the reaction Ru(CH2CHCHCH2)(PhEt)(g) + 6 N2H4(g) → Ru(s) + 12 HCN(g) + 14 H2(g), PhEt: ethylbenzene by ωB97M(2) with measured sublimation enthalpies (remark: the same calculation in ωB97M-V missed its lab check) → reaction enthalpy at 298 K 9.29 eV
the reaction Ni(acac)2(g) + 8 H2O2(g) → Ni(s) + 10 CO2(g) + 15 H2(g), acac: acetylacetonate by ωB97M-V with measured sublimation enthalpies (remark: this method missed its lab check) → reaction enthalpy at 298 K -21.18 eV
the reaction W((CH3)3CN)2(N(CH3)2)2(g) → W(s) + 2 CH3C(CH2)CH3(g) + 2 CH3NCH2(g) + 2 H2(g) + N2(g) by ωB97M(2) with measured sublimation enthalpies (remark: the same calculation in ωB97M-V missed its lab check) → reaction enthalpy at 298 K 3.81 eV
reaction TiCpCl3(g) + 7 SiH2I2(g) → TiSi2(s) + CpH(g) + 7/2 SiI4(g) + 3/2 SiCl2(g) + 13/2 H2(g) by CCSD(T) with measured sublimation enthalpies and rev-vdW-DF2's formation energy of the solid → reaction enthalpy at 298 K 2.40 eV
the reaction Mo(C6H6)2(g) + 4 SiH2I2(g) → MoSi2(s) + 2 C6H6(g) + 2 SiI4(g) + 4 H2(g) by CCSD(T) with measured sublimation enthalpies and rev-vdW-DF2's formation energy of the solid → reaction enthalpy at 298 K -3.57 eV
the reaction Ir(CH2CHCH2)(CO)3(g) + 6 H2O(g) → Ir(s) + 3 CO2(g) + 3 CO(g) + 17/2 H2(g) by ωB97M-V with measured sublimation enthalpies (remark: this method missed its lab check) → reaction enthalpy at 298 K 3.34 eV